Simulation summary

## diamond cubic Si in #227, F_i–Zn_Si pair, lowest-energy configuration for each charge state
DD-r2SCAN results
remark: the spin is unsure
lowest principal value of the elastic dipole (positive if it expands the crystal) (charge +1, Fermi level at the valence band top): 5.5 eV
middle principal value of the elastic dipole (positive if it expands the crystal) (charge +1, Fermi level at the valence band top): 5.5 eV
highest principal value of the elastic dipole (positive if it expands the crystal) (charge +1, Fermi level at the valence band top): 18.1 eV

## zinc-blende Si0.5Ge0.5 in #216, Ta_Si, an ordered alloy, charge 0, spin 1/2, about D2d symmetry, nucleus: Si with 4 Ge at 2.40 Å, 3.95 Å from the atom with the most spin, mean of 4 alike
HSE06 results
remark: the isotropic part lacks core polarization
isotropic ²⁹Si hyperfine coupling a: -1.28 MHz
axial ²⁹Si hyperfine coupling b (A∥ = a + 2b): 0.25 MHz

## the aqueous cleavage of the Ga-N bond of Ga(OH)2(H2O)-NHGa(OH)2(H2O) (a cluster model of GaN) by HF2⁻ with NH4⁺, 3 further explicit waters, etchant at 1 mol/L, its parts already together, a path on which the metal first binds the new group
PBE0-D3(BJ)/SMD//B3LYP-D4 results
remark: this method missed its lab check; includes the metal's uptake of water; the metal may hold too few waters; forms with a further bridge, which can be much lower, were left out
Gibbs energy of the first transition state relative to the separated reactants (Ga-F forms, 25 °C): 3.2 kJ/mol

## H atom transfer from adsorbed PH2 to the Al-terminated Ni2Al3(10-11) surface, leaving PH*
RPBE//rev-vdW-DF2 results
remark: not checked against measurements
reaction energy (each species adsorbed separately): -0.44 eV

## an extra Ni atom in amorphous Y2Si2O7, Fermi level at mid-gap
r2SCAN+rVV10 on r2SCAN geometries results
remark: not checked against measurements; a learned potential made the glass
most stable charge state: 1 e

## antipolar Pbca polymorph of Hf0.5Zr0.5O2 containing 3.12% aluminum in its cation sublattice and 1.56% hydrogen in its anion sublattice, stress-free, Zr16Hf15AlO63H SQS supercell, one configuration
r2SCAN+rVV10 results
volume per cation site: 32.99 Å³

## product complex of the gas-phase protolysis TaCp(CO)4 + HBr → TaBr(CO)4 + CpH, total electron spin 0
PW6B95-D3(BJ)//ωB97X-D3(BJ) results
remark: not checked against measurements
enthalpy at 298 K relative to the separated reactants: 48.5 kJ/mol

## neutral aqueous hydrolysis of GeH2F–SiH3 (a cluster mimicking SiGe) at the Ge–Si bond, pure water, 3 explicit water molecules added, direct reaction, no adduct formed
r2SCAN-D4/SMD//B3LYP-D4 results
remark: this method missed its lab check; ωB97M-V's barriers for Ge and SiGe are far above those from measured etch rates
Gibbs energy barrier at 25 °C (largest rise from the reactants or any minimum reached first): 153.2 kJ/mol
log10 of the Eyring rate per bond in s⁻¹ (25 °C, in pure water): -14.0

## GaInO4Zn, recoiling O atom, layered, Ga/Zn ordering, b < a < c, PKA with 2 Ga and 2 Zn nearest neighbours, 182 atoms, 0 K, fired about 3° off the backward direction of one bond, 62° from the closest bond, 102° from [001], track passing 1.0 Å from the O atom 4.2 Å ahead, one simulation of a 15.7 eV kick
r2SCAN molecular dynamics results
remark: may be off, as a trajectory didn't conserve energy well; may depend on the k-points and the cell's size
potential energy over the perfect crystal's (at 27.48 fs): 11.24 eV
potential energy over the perfect crystal's (at 42.66 fs): 9.07 eV
potential energy over the perfect crystal's (at 63.37 fs): 10.48 eV
potential energy over the perfect crystal's (at 94.01 fs): 11.50 eV
potential energy over the perfect crystal's (at 142 fs): 10.11 eV
potential energy over the perfect crystal's (at 208.6 fs): 9.97 eV

## amorphous phase of In-Ga-Zn-O with 1:3:2 cation stoichiometry, Zn atom (bonded to 4 O; 2.69 Å from the defect) at an O vacancy holding two H (charge +2; as one H on metal and a hydroxyl; the missing O was bonded to 2 Ga and 2 Zn; nearest metals Zn at 1.5 Å, Ga at 1.9 Å, Zn at 2.2 Å, Ga at 2.3 Å and Ga at 3.3 Å)
r2SCAN results
remark: such values missed their lab check; a learned potential made the glass
quadrupole coupling C_Q of ⁶⁷Zn: 30.7 MHz
field-gradient asymmetry η: 0.80

## w-Al0.75Sc0.25N with 6.25% Hf and 2.08% compensating vacancies on the cation sublattice, (0001) film, -2% biaxial strain, Al32Sc12Hf3N48 SQS cell, homogeneous polarization switching via the h-BN-like structure
r2SCAN+rVV10 results
volume per cation site (at the transition state): 20.55 Å³
c/a ratio (at the transition state): 1.438
calculated band gap (at the transition state): 2.0 eV

## MoO2Br2* → MoO2Br* + Br* on the Si-terminated Mo3Si(110) surface with 3.7 N(CH3)2/nm² preadsorbed, supercell area of 1.35 nm²
harmonic transition-state theory on rev-vdW-DF2 results
remark: this method missed its lab check on clean surfaces' barriers; the layer rearranges into a higher form than its reference, and a lower one may exist; the barrier may be too high, as the path starts above the reactants' lowest state; the search may have missed a lower arrangement of the layer; may be too fast, as any rise to the separated fragments isn't counted
log10 of the forward rate constant in s⁻¹ (200 °C): 3.6
log10 of the forward rate constant in s⁻¹ (300 °C): 5.2
log10 of the forward rate constant in s⁻¹ (400 °C): 6.3

## antipolar Pbca-HfO2 with 6.25% of the host cations replaced by tin, in-plane lattice fixed to the polar phase's (001) plane at -2% biaxial strain, most stable orientation of this phase, one Hf30Sn2O64 special quasirandom structure
r2SCAN+rVV10 results
remark: not checked against measurements
energy relative to the polar Pca21 film: -47.0 meV per formula unit

## loss of one F atom from adsorbed IrF6 to the Ir(211) surface, leaving IrF5* and F*, at a hydrogen precoverage of 5.5 atoms per nm², supercell area of 1.09 nm²
harmonic transition-state theory on optB88-vdW//rev-vdW-DF2 results
remark: the same calculation in rev-vdW-DF2 missed its lab check on clean surfaces' barriers; may be too fast, as any rise to the separated fragments isn't counted
log10 of the forward rate constant in s⁻¹ (200 °C): 9.1
log10 of the forward rate constant in s⁻¹ (300 °C): 9.7
log10 of the forward rate constant in s⁻¹ (400 °C): 10.1
log10 of the reaction probability per collision from the gas (300 °C, if the layer doesn't block it): 0.0

## (101) face of alpha-cristobalite SiO2 with 2.4 O-bound trimethylsilyl groups and 2.4 OH groups per square nanometre, F atom (in F3S; bonded to S; F-S 1.73 Å; one of 2 alike) of reacted SF4 (split into CH3F3S (with CH3 from the slab, with no bond to the surface) and F (on Si)), adsorbed at a surface density of 0.61 × 10¹⁴ per cm²
HSE06 ΔSCF on r2SCAN+rVV10 geometries results
remark: its lab check passed, but had no case like this; one of several forms of this termination; other products may be lower
core-level F 1s binding energy (from the vacuum level of the adsorbate-free surface, calibrated to one measured line): 689.89 eV

## hexagonal Si2Ta in #180, Cd_Ta
optB86b-vdW on r2SCAN geometries results
remark: not checked against measurements
solution energy (against bulk Cd and bulk Ta): 4.32 eV

## amorphous Ga-Zn-O with Ga:Zn = 1:2, O atom (bonded to 2 Ga and 2 Zn; to 2 Ga and 1 Zn without the defect; 3.23 Å from the defect) at an O vacancy holding one H (charge -1; as H on metal; the missing O was bonded to 1 Ga and 3 Zn; nearest metals Ga at 1.8 Å, Zn at 2.1 Å, Zn at 2.2 Å, Zn at 2.8 Å and Zn at 3.2 Å)
r2SCAN results
remark: not checked against measurements; a learned potential made the glass; metals trap two of the electrons, and in HSE06 such forms are almost never as stable as charge +1; without the cell's charged background, about 0.2 eV higher per unit of positive charge; with the core hole its sign may differ
initial-state O 1s binding-energy shift (relative to its element's mean in the defect-free film): 0.67 eV
initial-state O 1s binding-energy shift (relative to the same atom without the defect): 0.69 eV

## the reaction SiHOC(CH3)(CHC(CH3)(O))* → acac* + SiH* on Sc/Si-terminated ScSi(010) (axes c < a < b), acac: acetylacetonate
r2SCAN+rVV10//rev-vdW-DF2 results
remark: the same calculation in rev-vdW-DF2 missed its lab check
activation barrier from the adsorbed reactant: 0.42 eV

## gaseous Si2Cl6, name: hexachlorodisilane (HCDS)
binary-encounter-Bethe (BEB) theory on G0W0 levels//ωB97X-D3(BJ) results
remark: not checked against measurements
electron-impact ionization rate coefficient (Maxwellian electrons, kT = 2 eV): 3.6e-16 m³/s
electron-impact ionization rate coefficient (Maxwellian electrons, kT = 3 eV): 3.9e-15 m³/s
electron-impact ionization rate coefficient (Maxwellian electrons, kT = 5 eV): 3e-14 m³/s
electron-impact ionization rate coefficient (Maxwellian electrons, kT = 10 eV): 1.7e-13 m³/s

## short-circuited IrO2(101)/wz-ZnO(0001)/IrO2(101) heterostructure with each electrode terminated by its O plane, 8 cation planes thick, rutile IrO2 strained to fit the film, abrupt single-domain model, at the interface that the polarization points toward
r2SCAN+rVV10 results
remark: not checked against measurements
distance from the film's outermost cations to the electrode's first plane: 1.77 Å
buckling of the electrode's first plane: 0.05 Å
Bader charge of the nearer half of the electrode: -2.99 e/nm²
mean Bader charge of the film's outermost O: -1.25 e
greatest height of the film's O beyond its outermost cations: -0.48 Å

## V-doped anatase TiO2 (4 V on Ti sites and 1 Ti vacancy per 12 formula units), lowest in energy of the arrangements tried, cell shape and volume relaxed, space group P1, parent anatase cell axes with a ≤ b
PBEsol on r2SCAN+rVV10 geometries results
remark: not checked against measurements
mean Born effective charge of O along a: -2.92 e
mean Born effective charge of O along b: -2.85 e
mean Born effective charge of O along c: -2.56 e

## Al(CH3CH(CH2)CH3)3 adsorbed on Al-terminated θ-CuAl2(001) precovered with 1.6 hfac per nm², 1.83 nm² cell, hfac: hexafluoroacetylacetonate
RPBE//rev-vdW-DF2 results
remark: the same calculation in rev-vdW-DF2 missed its lab check on clean surfaces; the surface itself rearranges; it may split as it lands; an adsorbed state may be short-lived; it binds differently on the clean surface
change in adsorption energy from the clean surface (positive if weaker): 0.91 eV

## SiH2I2 adsorbed on Si-terminated PtSi(011) (axes b < a < c) precovered with 4.4 PF3 per nm², 1.58 nm² cell
rev-vdW-DF2 results
remark: this method missed its lab check on clean surfaces; the layer has a lower arrangement that the search missed; the search may have missed a lower arrangement of the layer; it binds differently on the clean surface
change in adsorption energy from the clean surface (positive if weaker): 0.07 eV

## a single Mn adatom on monolayer 1T-ZrS2
transition-state theory on HSE06//r2SCAN+rVV10 with r2SCAN+rVV10's prefactor results
remark: the same calculation in r2SCAN+rVV10 missed its lab check on barriers; the program warned about an electronic state; may depend on the cell and k-mesh
rate per path of hopping in the easiest direction (25 °C): 370 s⁻¹
rate per path of hopping in the easiest direction (100 °C): 39000 s⁻¹
rate per path of hopping in the easiest direction (250 °C): 7.7e+06 s⁻¹
rate per path of hopping in the easiest direction (400 °C): 1.5e+08 s⁻¹